First-principles data

Within DFT-LDA, Cu1 Hf2 Sn1 in P4/mmm is found to have a formation energy from the elements of -0.24 eV per atom. Within DFT-LDA, F6 Ga1 Y1 in Fm3̄m is found to have a formation energy from the elements of -3.57 eV per atom.